DFT results

[HSE06] Y6WO12 [R-3], Mg on Y's site: (+1/-1) level relative to the valence band maximum = 1.25 eV, (+1/-1) level's depth below the conduction band minimum = 3.29 eV